Relaxed structures from a DFT study of Sn on Te's site in Bi3SbTe6 (R-3m)

They can include metastable forms and reference structures, such as a clean host or a free molecule. Learned potentials proposed many of the starting structures, and made any amorphous part.

A periodic cell (Bi18Sb6SnTe35, charge +2), relaxed in r2SCAN+rVV10 with forces of up to 0.15 eV/Å left:
60
Lattice="-4.3691 -2.5225 -10.4233 8.7383 5.045 -10.4233 0 -15.1351 0" pbc="T T T"
Te 4.359 -5.061 -20.805
Te 4.392 2.512 -20.774
Sb 4.346 -7.453 -18.938
Bi 4.342 -0.078 -18.74
Te 4.345 -10.008 -17.165
Te 2.257 -6.372 -17.048
Te 4.38 -2.562 -16.975
Te 2.137 1.222 -17.049
Sn 5.559 -11.778 -15.052
Te -0.027 -5.08 -14.235
Te 4.343 -5.133 -14.185
Te 0.082 -12.671 -14.146
Te 2.247 -8.856 -14.112
Te 6.408 -8.935 -14.052
Te 2.154 -1.232 -14.139
Te 6.563 -1.223 -14.103
Bi 2.442 -11.463 -12.545
Bi -2.133 -11.355 -12.479
Bi 2.158 -3.832 -12.491
Bi 6.575 -3.842 -12.494
Sb 0.029 0.004 -12.463
Bi -0.018 -7.6 -12.439
Sb 4.334 -7.563 -12.425
Bi -2.152 -3.796 -12.444
Bi 4.323 -0.089 -12.278
Bi 6.495 -11.35 -11.98
Te -2.207 -13.867 -10.436
Te 2.15 -13.873 -10.364
Te 0.036 -10.138 -10.412
Te -2.178 -6.319 -10.396
Te 2.168 -6.31 -10.375
Te 6.532 -6.309 -10.406
Te -0.011 -2.556 -10.434
Te 4.351 -2.509 -10.447
Te 4.273 -10.067 -10.342
Te 6.546 1.191 -10.313
Sb 0.03 -5.113 -8.48
Bi -2.152 -8.863 -8.4
Bi 6.49 -8.868 -8.352
Bi -2.124 -1.244 -8.418
Bi -0.008 -12.602 -8.3
Bi 4.353 -5.116 -8.271
Bi 2.174 -1.276 -8.328
Sb 4.327 2.481 -8.317
Bi 2.114 -8.837 -8.25
Bi 6.561 -1.295 -8.236
Te -2.281 -11.397 -6.661
Te -2.125 -3.815 -6.696
Te 2.216 -11.399 -6.578
Te -0.029 -7.487 -6.631
Te 2.098 -3.831 -6.65
Te -0.009 -0.013 -6.569
Te 4.34 0.047 -6.594
Te 4.355 -7.597 -6.531
Te 0.018 -10.127 -3.802
Te 2.11 -6.29 -3.753
Te 2.242 1.281 -3.726
Te -0.173 -2.592 -3.622
Bi 0.057 -12.594 -1.971
Sb -0.014 -5.062 -2.027

A periodic cell (Bi18Sb6SnTe35, charge +2), relaxed in r2SCAN+rVV10:
60
Lattice="-4.3691 -2.5225 -10.4233 8.7383 5.045 -10.4233 0 -15.1351 0" pbc="T T T"
Sb 4.336 -7.409 -19.002
Bi 4.37 -0.078 -18.709
Te 4.291 -10.022 -17.202
Te 2.25 -6.376 -17.081
Te 2.128 1.23 -17.071
Te 4.387 -2.563 -16.977
Sn 5.061 -11.712 -14.95
Te -0.012 -5.081 -14.261
Te 0.058 -12.68 -14.212
Te 2.205 -8.797 -14.173
Te 4.337 -5.132 -14.198
Te 6.339 -9.003 -14.112
Te 2.165 -1.225 -14.146
Te 6.568 -1.218 -14.141
Bi 2.465 -11.412 -12.748
Bi -2.117 -11.355 -12.507
Bi -2.121 -3.802 -12.503
Bi 2.149 -3.841 -12.487
Bi 6.584 -3.846 -12.538
Sb 0.047 0.005 -12.478
Bi -0.027 -7.588 -12.436
Sb 4.32 -7.565 -12.438
Bi 4.334 -0.165 -12.247
Bi 6.644 3.803 -12.018
Te -2.239 -13.878 -10.485
Te 6.505 -6.314 -10.453
Te 4.355 -2.532 -10.45
Te 2.162 -13.852 -10.418
Te -0.001 -10.121 -10.423
Te 4.277 -10.102 -10.411
Te -2.191 -6.298 -10.404
Te 2.137 -6.296 -10.396
Te -4.336 -2.536 -10.379
Te -0.023 -2.525 -10.437
Te 8.713 -2.536 -10.401
Te 6.562 1.206 -10.308
Sb -0.029 -5.078 -8.453
Bi -2.144 -8.858 -8.447
Bi 6.448 -8.892 -8.413
Bi 2.167 -1.25 -8.375
Sb 4.34 2.477 -8.377
Bi -0.002 -12.593 -8.34
Bi 2.104 -8.844 -8.314
Bi 4.323 -5.133 -8.265
Bi -2.101 -1.239 -8.333
Bi 6.569 -1.276 -8.246
Te -2.296 -11.409 -6.714
Te -0.039 -7.487 -6.66
Te 2.092 -3.812 -6.665
Te 0.006 -15.121 -6.568
Te 2.199 -11.392 -6.628
Te 4.337 -7.62 -6.561
Te -2.16 -3.762 -6.614
Te 4.338 0.062 -6.624
Te 0.016 -10.135 -3.832
Te 2.108 -6.275 -3.79
Te -0.091 -2.578 -3.659
Te 2.248 1.295 -3.749
Sb 0.007 -5.032 -2.097
Bi 0.064 -12.577 -1.992

A periodic cell (Bi18Sb6SnTe35, charge +4), relaxed in r2SCAN+rVV10:
60
Lattice="-4.3691 -2.5225 -10.4233 8.7383 5.045 -10.4233 0 -15.1351 0" pbc="T T T"
Bi 4.492 -0.056 -18.914
Sb 4.352 -7.54 -18.839
Te 2.17 -13.867 -17.377
Te 4.389 -10.013 -17.123
Te 2.26 -6.344 -17.088
Te 4.326 -2.482 -17.003
Sn 2.795 -13.509 -14.651
Te 0.045 -5.023 -14.312
Te 2.253 -8.828 -14.172
Te 6.5 -8.814 -14.205
Te 4.355 -5.119 -14.215
Te 6.584 -1.188 -14.176
Te 0.029 -12.663 -14.147
Te 2.145 -1.196 -14.15
Bi 0.003 -7.532 -12.589
Bi 6.574 -3.782 -12.586
Sb 4.408 -7.559 -12.506
Bi -2.129 -3.829 -12.545
Sb -0.12 -15.193 -12.4
Bi -2.343 -11.259 -12.366
Bi 2.179 -3.95 -12.367
Bi 6.692 -11.261 -12.321
Bi 2.025 -11.177 -12.209
Bi 4.434 -0.208 -12.222
Te -2.203 -13.869 -10.473
Te -2.138 -6.326 -10.463
Te 2.201 -6.312 -10.455
Te 6.551 -6.239 -10.462
Te -0.014 -2.528 -10.468
Te 2.163 -13.877 -10.376
Te 4.357 -10.056 -10.415
Te -0.038 -10.042 -10.438
Te 4.383 -2.56 -10.445
Te 6.564 1.252 -10.419
Sb 4.197 -12.7 -8.559
Bi 6.56 -8.676 -8.486
Sb 0.006 -5.064 -8.414
Bi -2.115 -16.346 -8.317
Bi -0.074 -12.615 -8.343
Bi 2.182 -8.871 -8.289
Bi -2.283 -8.779 -8.275
Bi 4.352 -5.137 -8.28
Bi 2.136 -1.307 -8.343
Bi 6.504 -1.225 -8.294
Te 2.226 -11.422 -6.677
Te -0.006 -7.475 -6.658
Te -2.119 -3.79 -6.706
Te 4.318 0.087 -6.681
Te 0.001 -15.126 -6.571
Te -2.267 -11.366 -6.642
Te 4.378 -7.608 -6.579
Te 2.12 -3.83 -6.643
Te 0.027 -10.043 -3.891
Te 2.238 -13.835 -3.763
Te 2.1 -6.264 -3.793
Te -0.021 -2.555 -3.784
Bi -0.02 -12.525 -2.126
Sb 0.017 -4.993 -2.083
Te -0.025 -15.139 -0.109
Te -0.009 -7.534 -0.031

A periodic cell (Bi36Sb12SnTe71, charge +4), relaxed in r2SCAN+rVV10:
120
Lattice="-4.3691 -12.6126 10.4233 -13.1074 2.5225 10.4233 -13.1074 -2.5225 -10.4233" pbc="T T T"
Te -10.951 -3.748 -6.657
Te -15.261 -3.766 -6.603
Sn -13.103 -2.524 -5.067
Te -15.305 -6.245 -3.778
Te -17.447 -2.553 -3.777
Te -10.902 -6.222 -3.733
Te -8.753 -2.562 -3.734
Sb -17.422 -5.002 -2.217
Bi -15.322 -8.893 -2.123
Sb -8.811 -5.081 -2.089
Bi -6.529 -1.26 -2.103
Bi -19.732 -1.242 -2.126
Bi -15.388 -1.158 -1.85
Bi -10.816 -1.177 -1.888
Bi -13.106 -5.171 -1.825
Te -13.12 -7.525 -0.061
Te -17.454 -0.022 -0.073
Te -8.798 -0.026 -0.061
Te -19.663 -11.35 0.01
Te -15.274 -11.323 -0.046
Te -21.83 -7.562 0
Te -8.764 -7.561 0.003
Te -24.024 -3.773 0.013
Te -15.326 -3.8 0.038
Te -10.922 -3.787 0.036
Te -13.115 0.009 0.033
Te -4.407 0.001 0.008
Te -17.469 -7.579 0.057
Te -19.665 -3.769 0.051
Te -6.545 -3.765 0.081
Sb -17.479 -9.885 1.831
Sb -21.686 -2.616 1.812
Bi -15.32 -13.885 1.939
Sb -4.544 -2.629 1.866
Bi -19.689 -13.87 1.979
Bi -21.846 -10.064 2.031
Bi -24.042 -6.306 2.042
Bi -26.23 -2.57 1.989
Sb -13.11 -2.506 2.037
Bi -13.124 -10.143 2.132
Bi -6.583 -6.357 2.079
Bi -19.669 -6.297 2.088
Bi -10.906 -6.295 2.082
Bi -15.289 -6.238 2.128
Bi -17.426 -2.529 2.126
Bi -8.787 -2.535 2.141
Te -19.594 -8.87 3.727
Te -15.377 -8.859 3.743
Te -4.411 -4.991 3.736
Te -21.849 -4.943 3.718
Te -19.726 -1.302 3.737
Te -17.485 -12.656 3.764
Te -21.837 -12.598 3.833
Te -13.152 -12.632 3.842
Te -24.097 -8.863 3.751
Te -10.885 -8.879 3.759
Te -6.649 -8.901 3.764
Te -26.216 -5.046 3.81
Te -13.108 -4.966 3.793
Te -15.227 -1.277 3.785
Te -11.034 -1.285 3.794
Te -6.523 -1.311 3.753
Te -8.767 -5.067 3.854
Te -17.486 -5.037 3.87
Te -24.087 -11.31 6.622
Te -26.21 -7.622 6.624
Te -4.386 -7.574 6.57
Te -21.838 -7.549 6.58
Te -13.109 -7.537 6.604
Te -6.505 -3.751 6.645
Te -17.465 -0.005 6.588
Te -8.766 -0.007 6.577
Te -19.586 -11.361 6.703
Te -15.357 -11.33 6.709
Te -10.86 -11.301 6.667
Te -6.62 -11.32 6.67
Te -17.478 -7.632 6.686
Te -8.745 -7.622 6.683
Te -19.725 -3.75 6.662
Te -15.237 -3.748 6.684
Te -10.984 -3.749 6.688
Te -13.123 -0.061 6.68
Bi -21.859 -10.042 8.348
Sb -26.237 -10.1 8.351
Sb -17.489 -10.081 8.418
Sb -8.76 -10.093 8.397
Bi -4.392 -10.087 8.353
Bi -13.117 -10.029 8.362
Bi -24.012 -6.367 8.369
Bi -19.676 -6.317 8.4
Bi -15.301 -6.331 8.4
Bi -10.953 -6.317 8.411
Bi -6.572 -6.324 8.354
Bi -17.497 -2.535 8.352
Sb -13.135 -2.536 8.394
Bi -8.763 -2.522 8.353
Bi -15.336 1.247 8.366
Bi -10.936 1.25 8.358
Te -26.193 -12.592 10.379
Te -4.38 -12.605 10.416
Te -24.039 -8.823 10.384
Te -19.687 -8.83 10.421
Te -15.302 -8.835 10.434
Te -10.943 -8.845 10.431
Te -17.498 -5.039 10.429
Te -13.115 -5.044 10.44
Te -15.313 -1.262 10.444
Sb -21.859 -7.565 12.418
Sb -13.113 -7.551 12.442
Bi -19.644 -11.317 12.5
Bi -15.312 -11.31 12.527
Bi -17.48 -7.558 12.47
Bi -15.291 -3.784 12.492
Bi -24.09 -11.328 12.556
Bi -10.863 -11.297 12.566
Te -21.872 -10.023 14.175
Te -13.125 -10.013 14.205
Te -15.254 -6.349 14.187
Te -17.502 -10.077 14.255
Te -15.25 -8.798 17.072

A periodic cell (Bi18Sb6SnTe35, charge +3, atomic moments summing to 0.6 μB), relaxed in r2SCAN+rVV10:
60
Lattice="-4.3691 -2.5225 -10.4233 8.7383 5.045 -10.4233 0 -15.1351 0" pbc="T T T"
Sb 4.396 -7.404 -19.009
Bi 4.385 -0.006 -18.798
Te 4.421 -10.051 -17.061
Te 2.306 -6.323 -17.079
Te 4.376 -2.5 -16.968
Te 2.237 1.288 -17.032
Sn 4.513 -12.512 -15.452
Te -0.007 -5.025 -14.266
Te 6.513 -8.857 -14.175
Te 2.263 -8.822 -14.156
Te 4.384 -5.124 -14.195
Te 6.607 -1.215 -14.157
Te 0.075 -12.66 -14.126
Te 2.193 -1.19 -14.126
Bi -2.211 -11.354 -12.502
Sb 4.441 -7.608 -12.533
Bi -0.001 -7.526 -12.503
Bi 2.182 -3.824 -12.503
Bi 6.604 -3.82 -12.509
Sb 0.018 -0.004 -12.491
Bi -2.145 -3.787 -12.441
Bi 6.488 3.724 -12.44
Bi 2.102 -11.259 -12.278
Bi 4.42 -0.136 -12.278
Te 0.04 -10.103 -10.458
Te 4.392 -2.497 -10.461
Te 8.687 4.999 -10.458
Te -2.177 -13.865 -10.412
Te -4.327 -10.092 -10.391
Te 4.407 -10.057 -10.367
Te -2.145 -6.326 -10.427
Te 2.208 -6.283 -10.383
Te 6.57 -6.277 -10.428
Te 0.022 -2.536 -10.412
Te 6.612 1.257 -10.364
Te 2.221 1.265 -10.335
Sb 0.17 -5.127 -8.583
Bi -2.177 -1.265 -8.457
Sb 4.281 2.457 -8.496
Bi 6.567 -8.822 -8.394
Bi -0.022 -12.63 -8.301
Bi 2.222 -8.874 -8.289
Bi -2.2 -8.753 -8.256
Bi 4.44 -5.114 -8.255
Bi 2.17 -1.293 -8.304
Bi 6.547 -1.231 -8.286
Te -2.25 -11.367 -6.665
Te 0.057 -7.476 -6.66
Te 2.147 -3.855 -6.665
Te 2.282 -11.421 -6.64
Te -2.139 -3.755 -6.613
Te -0.023 -0.026 -6.609
Te 4.369 0.1 -6.641
Te 4.407 -7.595 -6.548
Te 0.028 -10.126 -3.843
Te 2.134 -6.276 -3.771
Te -0.028 -2.565 -3.749
Te 2.269 1.294 -3.737
Sb 0.013 -4.989 -2.104
Bi 0.031 -12.602 -2.021

A periodic cell (Bi18Sb6SnTe35, charge +4), relaxed in HSE06:
60
Lattice="-4.3691 -2.5225 -10.4233 8.7383 5.045 -10.4233 0 -15.1351 0" pbc="T T T"
Sb 4.371 -7.372 -19.03
Bi 4.363 -0.058 -18.841
Te 2.283 -6.312 -17.117
Te 2.21 1.273 -17.117
Te 4.377 -10.141 -17.029
Te 4.35 -2.507 -16.997
Sn 4.351 2.496 -15.507
Te -0.004 -5.026 -14.271
Te 4.359 -5.119 -14.182
Te 0.035 -12.659 -14.116
Te 2.235 -8.81 -14.14
Te 6.51 -8.825 -14.139
Te 2.161 -1.209 -14.119
Te 6.597 -1.231 -14.14
Sb -0.028 -15.149 -12.527
Bi -2.233 -11.361 -12.49
Sb 4.442 -7.591 -12.547
Bi -0.018 -7.52 -12.529
Bi -2.103 -3.806 -12.471
Bi 2.155 -3.822 -12.494
Bi 6.585 -3.827 -12.525
Bi 2.027 -11.236 -12.295
Bi 4.39 -0.195 -12.303
Bi 6.683 3.857 -12.23
Te 0.023 -10.105 -10.477
Te 4.367 -2.494 -10.479
Te 8.698 5.02 -10.477
Te -2.207 -13.879 -10.414
Te -4.346 -10.124 -10.37
Te 4.382 -10.068 -10.374
Te -2.164 -6.33 -10.445
Te 2.171 -6.272 -10.376
Te 6.545 -6.279 -10.444
Te -0.015 -2.543 -10.414
Te 6.578 1.258 -10.375
Te 2.198 1.269 -10.336
Sb 0.171 -5.143 -8.613
Sb 4.184 2.415 -8.567
Bi 6.505 -8.809 -8.409
Bi -0.065 -12.613 -8.319
Bi 2.195 -8.875 -8.292
Bi -2.23 -8.748 -8.257
Bi 4.418 -5.126 -8.263
Bi 2.154 -1.319 -8.319
Bi -2.11 -1.222 -8.299
Bi 6.518 -1.23 -8.292
Te -2.285 -11.362 -6.693
Te 2.227 -11.431 -6.685
Te 0.045 -7.48 -6.693
Te 2.125 -3.867 -6.697
Te 4.32 0.076 -6.685
Te 4.374 -7.591 -6.575
Te -2.213 -3.763 -6.619
Te 0.01 0.004 -6.58
Te 0.015 -10.104 -3.845
Te 2.115 -6.281 -3.758
Te -0.017 -2.567 -3.716
Te 2.266 1.307 -3.74
Sb 0.018 -4.973 -2.125
Bi 0.024 -12.533 -2.048

A periodic cell (Bi18Sb6SnTe35, charge +3, net moment 1 μB), relaxed in HSE06:
60
Lattice="-4.3691 -2.5225 -10.4233 8.7383 5.045 -10.4233 0 -15.1351 0" pbc="T T T"
Te 4.388 -5.094 -20.796
Sb 4.361 -7.438 -18.963
Bi 4.357 -0.063 -18.844
Te 2.286 -6.327 -17.128
Te 2.213 1.255 -17.098
Te 4.37 -10.107 -17.037
Te 4.36 -2.52 -17.02
Sn 4.358 2.441 -15.482
Te 4.361 -5.114 -14.159
Te 0.013 -5.024 -14.242
Te 0.039 -12.668 -14.116
Te 2.241 -8.824 -14.131
Te 6.499 -8.832 -14.132
Te 2.156 -1.211 -14.136
Te 6.59 -1.211 -14.144
Bi -2.228 -11.363 -12.478
Sb 4.43 -7.595 -12.538
Bi -0.014 -7.527 -12.525
Bi -2.109 -3.812 -12.462
Bi 2.187 -3.778 -12.464
Bi 6.558 -3.79 -12.471
Sb -0.025 -0.014 -12.513
Bi 4.396 0.033 -12.506
Bi 2.055 -11.277 -12.291
Bi 6.676 3.828 -12.22
Te 0.044 -10.124 -10.479
Te 4.369 -2.431 -10.475
Te 8.701 5.021 -10.472
Te -2.197 -13.89 -10.421
Te 4.382 -10.08 -10.366
Te -2.168 -6.338 -10.445
Te 2.158 -6.29 -10.366
Te 6.553 -6.288 -10.428
Te -0.018 -2.54 -10.409
Te 6.567 1.243 -10.39
Te 2.193 1.252 -10.338
Sb 0.165 -5.15 -8.579
Sb 4.175 2.406 -8.544
Bi 6.506 -8.784 -8.381
Bi 4.413 -5.028 -8.374
Bi -2.128 -16.357 -8.3
Bi -0.059 -12.625 -8.329
Bi 2.215 -8.857 -8.298
Bi -2.23 -8.774 -8.277
Bi 2.163 -1.334 -8.336
Bi 6.513 -1.253 -8.329
Te -2.279 -11.372 -6.682
Te 2.231 -11.437 -6.684
Te 0.041 -7.487 -6.695
Te 2.123 -3.873 -6.702
Te 4.327 0.058 -6.685
Te 4.377 -7.54 -6.619
Te -2.206 -3.781 -6.629
Te 0.002 -0.007 -6.585
Te -0.003 -10.086 -3.815
Te 2.115 -6.29 -3.748
Te -0.026 -2.582 -3.698
Te 2.263 1.3 -3.735
Bi 0.022 -12.536 -2.054
Sb 0.01 -5 -2.091

A periodic cell (Bi18Sb6SnTe35, charge +2), relaxed in HSE06:
60
Lattice="-4.3691 -2.5225 -10.4233 8.7383 5.045 -10.4233 0 -15.1351 0" pbc="T T T"
Te 4.342 -5.069 -20.71
Sb 4.357 -7.35 -18.951
Bi 4.412 -0.071 -18.689
Te 2.258 -6.312 -17.074
Te 2.23 -13.791 -16.958
Te 4.36 -10.155 -16.968
Te 4.4 -2.529 -16.985
Sn 4.246 -12.527 -15.231
Te 0.027 -5.064 -14.187
Te -0.029 -12.651 -14.138
Te 2.24 -8.78 -14.143
Te 6.502 -8.832 -14.075
Te 4.372 -5.116 -14.142
Te 2.171 -1.181 -14.069
Te 6.605 -1.223 -14.092
Bi 2.36 -11.381 -12.807
Bi 6.596 -3.841 -12.502
Sb -0.019 -0.019 -12.48
Bi -2.144 -11.367 -12.393
Bi 0.036 -7.559 -12.367
Sb 4.403 -7.568 -12.435
Bi -2.072 -3.8 -12.443
Bi 2.169 -3.833 -12.424
Bi 6.686 -11.255 -12.172
Bi 4.398 -0.179 -12.21
Te -2.21 -13.889 -10.363
Te 0.031 -10.105 -10.367
Te 4.36 -10.086 -10.394
Te -2.175 -6.289 -10.357
Te 2.198 -6.283 -10.396
Te 6.537 -6.296 -10.422
Te 0 -2.508 -10.408
Te 4.378 -2.497 -10.43
Te 8.728 5.023 -10.43
Te 2.209 -13.833 -10.308
Te 6.565 1.277 -10.301
Sb 4.167 -12.721 -8.523
Bi -2.086 -8.831 -8.413
Bi 6.496 -8.845 -8.381
Sb 0.016 -5.074 -8.437
Bi -0.085 -12.597 -8.31
Bi 2.156 -8.86 -8.328
Bi 2.16 -1.283 -8.31
Bi 4.36 -5.129 -8.222
Bi -2.118 -1.259 -8.206
Bi 6.567 -1.194 -8.232
Te -2.289 -11.36 -6.676
Te 2.191 -11.396 -6.669
Te 0.027 -7.467 -6.679
Te 4.373 -7.597 -6.569
Te -2.083 -3.835 -6.614
Te 2.123 -3.836 -6.64
Te 4.306 0.101 -6.647
Te 0.013 -0.002 -6.541
Te 0.047 -10.096 -3.772
Te 2.14 -6.28 -3.671
Te 0.01 -2.58 -3.671
Te 2.275 1.313 -3.696
Sb 0.028 -4.985 -2.099
Bi 0.005 -12.541 -1.985

A periodic cell (Bi18Sb6SnTe35, charge +1, net moment 1 μB), relaxed in HSE06:
60
Lattice="-4.3691 -2.5225 -10.4233 8.7383 5.045 -10.4233 0 -15.1351 0" pbc="T T T"
Sb 4.346 -7.548 -18.864
Bi 4.357 -0.058 -18.765
Te 4.358 -9.999 -17.086
Te 2.258 -6.328 -17.137
Te 4.391 -2.553 -17.077
Te 2.277 1.29 -16.926
Sn 4.201 2.355 -15.022
Te 0.03 -12.668 -14.171
Te 2.23 -8.776 -14.176
Te 0.024 -5.039 -14.204
Te 2.128 -1.285 -14.184
Te 6.632 -1.266 -14.198
Te 6.486 -8.792 -14.11
Te 4.356 -5.117 -14.127
Bi 4.422 0.104 -12.812
Bi 2.286 -11.334 -12.67
Sb 4.401 -7.567 -12.482
Bi -0.021 -7.548 -12.464
Bi -2.12 -3.821 -12.469
Sb -0.004 -0.015 -12.516
Bi -2.168 -11.33 -12.428
Bi 2.194 -3.768 -12.411
Bi 6.576 -3.787 -12.436
Bi 6.704 -11.259 -12.207
Te 0.067 -10.128 -10.464
Te 8.719 -10.091 -10.462
Te -2.183 -13.894 -10.442
Te 4.355 -10.111 -10.391
Te -2.205 -6.312 -10.442
Te 6.539 -6.33 -10.416
Te -0.036 -2.522 -10.422
Te 4.365 -2.515 -10.41
Te 2.239 1.277 -10.351
Te 6.537 1.26 -10.425
Te 2.11 -6.298 -10.337
Sb 4.179 2.399 -8.541
Bi -0.026 -12.612 -8.407
Bi -2.15 -8.871 -8.429
Sb 0.055 -5.108 -8.439
Bi 4.368 -4.977 -8.442
Bi 2.159 -1.311 -8.392
Bi 6.547 -1.258 -8.372
Bi 2.211 -8.844 -8.339
Bi 6.495 -8.788 -8.317
Bi -2.152 -16.359 -8.243
Te -2.271 -11.394 -6.715
Te 2.214 -11.438 -6.707
Te 0.012 -7.511 -6.705
Te 2.103 -3.848 -6.703
Te 4.327 0.031 -6.715
Te 0 -15.126 -6.598
Te 4.355 -7.555 -6.619
Te -2.23 -3.755 -6.572
Te 0.02 -10.061 -3.783
Te 2.118 -6.274 -3.73
Te -0.03 -2.573 -3.7
Te 2.277 1.313 -3.734
Bi 0.024 -12.518 -2.051
Sb 0.006 -5.023 -2.043
Te 0.003 -7.58 -0.008

A periodic cell (Bi18Sb6SnTe35), relaxed in HSE06:
60
Lattice="-4.3691 -2.5225 -10.4233 8.7383 5.045 -10.4233 0 -15.1351 0" pbc="T T T"
Te 4.332 -5.056 -20.797
Sb 4.327 -7.567 -18.8
Bi 4.352 -0.076 -18.697
Te 4.362 -10.015 -17.054
Te 2.23 -6.345 -17.099
Te 4.362 -2.554 -17.018
Te 2.305 1.323 -16.825
Sn 4.243 2.442 -14.918
Te 0.027 -5.067 -14.16
Te -0.034 -12.681 -14.137
Te 2.226 -8.796 -14.145
Te 6.489 -8.822 -14.078
Te 4.35 -5.129 -14.092
Te 2.115 -1.269 -14.137
Te 6.608 -1.255 -14.144
Bi 2.325 -11.409 -12.737
Bi 4.396 0.139 -12.737
Sb -0.025 -0.021 -12.472
Bi -2.164 -11.35 -12.379
Bi 0.005 -7.567 -12.406
Sb 4.376 -7.579 -12.415
Bi -2.118 -3.838 -12.431
Bi 2.203 -3.778 -12.381
Bi 6.563 -3.79 -12.403
Bi 6.705 3.862 -12.183
Te -2.199 -13.914 -10.389
Te 0 -10.12 -10.366
Te 4.35 -10.139 -10.374
Te -2.225 -6.318 -10.389
Te 2.164 -6.346 -10.376
Te 6.532 -6.348 -10.387
Te -0.034 -2.528 -10.391
Te 4.35 -2.519 -10.367
Te 6.508 1.257 -10.376
Te 8.722 5.027 -10.426
Te 2.217 1.274 -10.303
Sb 4.169 2.402 -8.492
Bi -0.041 -12.617 -8.362
Bi -2.148 -8.9 -8.419
Sb -0.013 -5.092 -8.38
Bi 4.333 -4.99 -8.421
Bi 2.166 -1.304 -8.361
Bi 2.189 -8.839 -8.329
Bi 6.487 -8.816 -8.274
Bi 6.553 -1.262 -8.329
Bi -2.134 -1.241 -8.233
Te -2.29 -11.407 -6.668
Te 2.19 -11.423 -6.669
Te -0.006 -7.519 -6.677
Te 2.09 -3.859 -6.67
Te 4.315 0.03 -6.669
Te 4.345 -7.569 -6.595
Te -2.116 -3.842 -6.632
Te -0.008 -0.012 -6.559
Te 0.004 -10.069 -3.735
Te 2.107 -6.295 -3.668
Te -0.019 -2.597 -3.652
Te 2.26 1.298 -3.691
Bi -0.006 -12.54 -2.009
Sb -0.001 -5.047 -1.988

A periodic cell (Bi18Sb6SnTe35, charge -1, net moment 1 μB), relaxed in HSE06:
60
Lattice="-4.3691 -2.5225 -10.4233 8.7383 5.045 -10.4233 0 -15.1351 0" pbc="T T T"
Te 4.366 -5.064 -20.836
Te 4.354 2.514 -20.821
Sb 4.35 -7.557 -18.76
Bi 4.345 -0.032 -18.812
Te 4.362 -10.06 -17.059
Te 2.238 -6.318 -17.13
Te 4.366 -2.538 -17.091
Te 2.199 1.266 -17.046
Sn 4.349 2.501 -14.612
Te -0.014 -12.683 -14.179
Te 2.238 -8.771 -14.173
Te 6.493 -8.778 -14.155
Te -0.008 -5.032 -14.174
Te 2.118 -1.245 -14.171
Te 6.635 -1.248 -14.173
Te 4.359 -5.127 -14.116
Bi 2.288 -11.383 -12.729
Bi 4.402 0.103 -12.719
Bi 6.436 3.711 -12.741
Bi -2.167 -11.354 -12.441
Bi 0 -7.559 -12.442
Sb 4.378 -7.576 -12.406
Bi -2.175 -3.775 -12.429
Bi 2.191 -3.769 -12.432
Bi 6.563 -3.789 -12.441
Sb 0.046 0.021 -12.406
Te -2.174 -13.886 -10.419
Te -0.001 -10.097 -10.428
Te 4.378 -10.105 -10.42
Te -2.188 -6.314 -10.422
Te 2.156 -6.301 -10.399
Te 6.543 -6.308 -10.417
Te -0.007 -2.506 -10.42
Te 4.364 -2.529 -10.42
Te 2.238 1.288 -10.388
Te 6.551 1.273 -10.425
Bi -2.269 -16.441 -8.397
Bi 0.017 -12.667 -8.425
Bi -2.142 -8.866 -8.431
Bi 2.238 -8.859 -8.432
Bi 6.51 -8.838 -8.395
Bi 4.358 -4.995 -8.424
Bi 2.146 -1.221 -8.423
Bi 6.557 -1.205 -8.433
Sb 4.366 2.515 -8.392
Sb 0.005 -5.072 -8.332
Te -2.235 -11.387 -6.705
Te 2.253 -11.405 -6.718
Te 4.354 -7.572 -6.663
Te 0.016 -7.518 -6.707
Te 2.125 -3.812 -6.699
Te -0.014 -0.007 -6.661
Te 4.36 0.078 -6.716
Te -2.175 -3.795 -6.622
Te 0.006 -10.105 -3.752
Te 2.113 -6.274 -3.698
Te 0.016 -2.597 -3.738
Te 2.27 1.309 -3.675
Bi 0.015 -12.612 -2.004
Sb 0.001 -5.037 -1.983

A periodic cell (Bi18Sb6SnTe35, charge -2), relaxed in HSE06:
60
Lattice="-4.3691 -2.5225 -10.4233 8.7383 5.045 -10.4233 0 -15.1351 0" pbc="T T T"
Te 4.358 -5.053 -20.824
Te 4.361 2.516 -20.806
Sb 4.342 -7.573 -18.759
Bi 4.338 -0.033 -18.803
Te 4.361 -10.041 -17.056
Te 2.238 -6.326 -17.122
Te 4.361 -2.531 -17.075
Te 2.154 1.243 -17.06
Sn 4.375 2.524 -14.674
Te 2.255 -8.782 -14.154
Te 0.001 -5.038 -14.155
Te 6.63 -1.227 -14.151
Te -0.003 -12.692 -14.148
Te 6.479 -8.783 -14.147
Te 4.36 -5.111 -14.108
Te 2.116 -1.227 -14.148
Bi 2.366 -11.412 -12.696
Bi 4.408 0.186 -12.697
Bi 6.409 3.698 -12.701
Bi -2.146 -11.359 -12.427
Bi 0.02 -7.561 -12.426
Sb 4.379 -7.571 -12.406
Bi -2.188 -3.774 -12.421
Bi 6.57 -3.773 -12.423
Bi 2.199 -3.749 -12.426
Sb 0.046 0.026 -12.386
Te -2.181 -13.891 -10.405
Te -0.005 -10.095 -10.396
Te 4.376 -10.105 -10.408
Te -2.19 -6.306 -10.404
Te 2.173 -6.314 -10.402
Te 6.552 -6.315 -10.404
Te -0.011 -2.513 -10.404
Te 4.364 -2.526 -10.396
Te 2.2 1.269 -10.4
Te 6.546 1.272 -10.408
Bi 0.014 -12.664 -8.411
Bi -2.141 -8.876 -8.428
Bi 2.227 -8.851 -8.416
Bi 6.511 -8.843 -8.38
Bi 4.351 -4.986 -8.429
Bi -2.267 -1.31 -8.396
Bi 2.147 -1.225 -8.41
Bi 6.557 -1.215 -8.415
Sb 4.359 2.515 -8.381
Sb -0.017 -5.068 -8.337
Te -2.242 -11.384 -6.695
Te 2.245 -11.398 -6.7
Te 4.359 -7.574 -6.653
Te 0.011 -7.514 -6.699
Te 2.129 -3.819 -6.695
Te 4.359 0.074 -6.698
Te -2.144 -3.817 -6.632
Te -0.017 -0.011 -6.648
Te 0.007 -10.094 -3.733
Te 2.124 -6.283 -3.685
Te 0.005 -2.612 -3.723
Te 2.245 1.294 -3.674
Bi 0.008 -12.623 -2
Sb 0.003 -5.036 -1.982
